Calculated properties

crystal, symmetry, theory, formation energy [eV per atom]
TaNb2C3, "P6_3/mcm, #193", DFT (r2SCAN), -0.7
Y2CrMnC4, "Pmn2_1, #31", DFT (r2SCAN), -0.2
Bi2Sb2TeSe5, "P-1, #2", r2SCAN+rVV10, -0.3
AlVO2(BO3), "Cc, #9", r2SCAN+U, -2.8